Pb6SeTe5 in C2/m | HSE06 (remark: doubtful) | average electron effective mass 0.15 m_e
KLa2TaS4O2 in P-1 | vdW-DF2 | atomic volume 24.3 Å³/atom